MnPtCuAl in F-43m, (110) surface, 4.2 Å film | HSE06 | WF: 4.3 eV
YAlN2 in Pna21, (010) surface, 10.5 Å thin film | GGA-PBEsol | surface energy per unit area: 1.5 J m-2
TaCuZn2 in P4mm, (110) surface, 5.9 Å thin film | HISS+SOC | WF: 4.3 eV
Li2BaCaP2 in P-3m1, (11-20) surface, 8.8 Å thin film | GGA-PBEsol | electron affinity (EA): 2.1 eV
Mn2Pt3Ni5 in P4/mmm, Pd on the Ni site (PdNi) (site 2 of 3), 10% Pd substitution | GGA-PBEsol | lattice parameter a: 2.693 Å | length of lattice vector c: 17.35 Å | average nearest-neighbor distance at the 12-coordinate dopant site: 2.670 Å | ΔV_atom/V_atom: 2.032 %
La3Li3Bi4 in I-43d | HSE12 | theoretical E_gap: 0.8 eV
AgP3O8 in C2/m, Cd on the Ag site (CdAg), 1/4 substitution | HSE06 | substitutional energy: 0.5 eV
Na16Ba6N in Im-3m, neutral Ba interstitial, 46-atom cell, from the pure elements | r²SCAN (remark: doubtful: a label or description may not fit the structure that was computed) | E_form: 1.0 eV
WMn2 in Fd-3m, Ti on the Mn site (TiMn), 1/16 substitution | GGA-PBEsol | substitutional energy: 0.6 eV
Ni2SiO4 in Fd-3m, Cd substituting for Ni, 1 in 8 | GGA-PBEsol | net spin magnetization integrated over the cell: 14 μB | maximum site-projected spin moment: 1.580 μB
YNiP in P63/mmc, Fe on the Ni site (FeNi), 1/12 substitution | r²SCAN | lattice parameter a: 3.869 Å | length of lattice vector c: 15.68 Å | average nearest-neighbor distance at the 3-coordinate dopant site: 2.250 Å | ΔV_atom/V_atom: 0.548 %
HgZn2S3 in R3, neutral S vacancy (site 1 of 4), 24-atom cell, from the pure elements | r²SCAN | E_form: 1.8 eV